Simulation summary

1. gas-phase ion-pair formation e⁻ + MoMeF4 → MoMeF3⁺ + F⁻ + e⁻: CCSD(T)//ωB97X-D3(BJ) (remark: not checked against measurements) thermochemical threshold energy at 0 K 9.58 eV
2. InGaZnO4 (P2/m), Co on Ga's site, Ga and Zn ordered in rows, charge +1, spin 3/2, about Cs symmetry, nucleus: Zn with 4 O at 1.97 to 2.01 Å, 3.36 Å from the atom with the most spin, mean of 2 alike: DD-PBE0 on HSE06 geometries (remark: the ground state is unsure; the isotropic part lacks core polarization) isotropic ⁶⁷Zn hyperfine coupling a 1.17 MHz, axial ⁶⁷Zn hyperfine coupling b (A∥ = a + 2b) 0.38 MHz
3. gas-phase dissociative ionization e⁻ + MoCpMe(CO) → MoMe(CO)⁺ + Cp + 2 e⁻: r²SCAN-D4//ωB97X-D3(BJ) (remark: not checked against measurements; a ground state's spin is unsure) thermochemical threshold energy at 0 K 10.76 eV
4. tBuNH2 adsorbed on Si0.5Ge0.5(100)-(2×1), with one H on each dimer atom, coverage 0.82 per nm², intact: ωB97M-V//r²SCAN+rVV10 (remark: not checked against measurements; one random arrangement of the alloy) adsorption energy (negative if bound) -0.42 eV
5. gas-phase dissociative electron attachment e⁻ + Zr(NMe2)(OH) → Zr(NMe2) + OH⁻: r²SCAN-D4//ωB97X-D3(BJ) (remark: not checked against measurements; a ground state's spin is unsure) thermochemical threshold energy at 0 K 3.89 eV
6. titanium monosilicide (No. 62), boron trapped by the silicon vacancy, B with 2 Si and 7 Ti neighbors: r²SCAN shortest B-Si distance 2.20 Å, shortest B-Ti distance 2.50 Å, distance of B from the nearest ideal Si site (a vacated one) 0.11 Å
7. uncovered W(110) substrate, one impact of a neutral 25 eV Cl atom, incident along the normal, on a line that passes 0.87 Å from W at the top and 0.84 Å from W 2.1 Å below the top, slab at 0 K, at the moment of the greatest force on the projectile: r²SCAN molecular dynamics (remark: one trajectory, not a mean) force on the projectile 70.0 eV/Å, distance from the projectile to the nearest W atom 1.53 Å, depth of the projectile (below the host's highest atom, negative above it) -1.15 Å, kinetic energy of the projectile 10.18 eV
8. free-standing (101) slab of tetragonal (P42/nmc) HfO2 with 6 cation layers, planes indexed in a 3.6 Å × 3.6 Å × 5.2 Å cell, no surface passivation, 1 substitutional Be (Hf site, 2nd cation layer) and 1 vacant O site per 45 Å² cell: LDA on r²SCAN+rVV10 geometries (remark: not checked against measurements; the doped film is only metastable) solution energy (taking up wurtzite BeO and giving off monoclinic HfO2) 1.476 eV per Be, change on doping in the vacuum-level step (face near the dopants minus far face) -0.79 eV
9. gas-phase reaction POF3 → PF2O + F: ωB97M-V//PBE0-D3(BJ) (remark: not checked against measurements) reaction enthalpy at 298 K 588.6 kJ/mol
10. gas-phase dissociative ionization e⁻ + AlMe(hfac) → AlMe + hfac⁺ (rearranged) + 2 e⁻, hfac: hexafluoroacetylacetonato: PBE0-D3(BJ)//ωB97X-D3(BJ) (remark: not checked against measurements) thermochemical threshold energy at 0 K 15.35 eV
11. otherwise hydrogen-terminated AlN(0001) 2×2 surface with nitrogen adatoms, reaction C2H5* → C2H5(g) (desorption of a radical) at a surface N adatom, neighbouring Al capped by H, 1.00 nm² simulation cell: HSE06-D3(BJ)//r²SCAN+rVV10 (remark: not checked against measurements) desorption energy 4.20 eV
12. Mo2CoB2 (Immm), r2SCAN structure, axes a < b < c: LAK product ρλ of resistivity and mean free path (constant mean free path, along a) 10.1 ×10⁻¹⁶ Ω m², product ρλ of resistivity and mean free path (constant mean free path, along b) 8.26 ×10⁻¹⁶ Ω m², product ρλ of resistivity and mean free path (constant mean free path, along c) 13.8 ×10⁻¹⁶ Ω m², product ρλ of resistivity and mean free path (constant mean free path, from the conductivity's mean over directions) 10.3 ×10⁻¹⁶ Ω m²